Simulation summary

- unsupported 5-cation-layer (101) slab cleaved from ferroelectric o-HfO₂ (Pca21), c as the polar axis, unpassivated: r²SCAN+rVV10 (remark: not checked against measurements; it may have no barrier to the lower form; only metastable) d_1,2 (cation layers numbered from the P+ surface) 1.961 angstrom, d_2,3 (cation layers numbered from the P+ surface) 1.666 angstrom, d_3,4 (cation layers numbered from the P+ surface) 1.871 angstrom, d_4,5 (cation layers numbered from the P+ surface) 1.656 angstrom
- free-standing (111) slab of monoclinic (P21/c) ZrO₂ with 5 cation layers, bare 2×1 slab: r²SCAN+rVV10 (remark: not checked against measurements) d_1,2 (cation layers numbered from the surface, mean of both surfaces) 2.832 angstrom, d_2,3 (cation layers numbered from the surface, mean of both surfaces) 2.846 angstrom
- unsupported 8-cation-layer (011) slab cleaved from ferroelectric o-Hf₀.₅Zr₀.₅O₂ (Pca21), polar along c, alternating Hf/Zr cation planes, lateral lattice relaxed (areas as cut), bare surfaces named after the polarization direction as cut: r²SCAN+rVV10 (remark: not checked against measurements; the film left that phase as it relaxed, and what it became depends on the search) d_1,2 (cation layers numbered from the P+ surface) 1.093 angstrom, d_2,3 (cation layers numbered from the P+ surface) 2.604 angstrom, d_3,4 (cation layers numbered from the P+ surface) 1.218 angstrom, d_4,5 (cation layers numbered from the P+ surface) 2.533 angstrom, d_5,6 (cation layers numbered from the P+ surface) 1.217 angstrom, d_6,7 (cation layers numbered from the P+ surface) 2.604 angstrom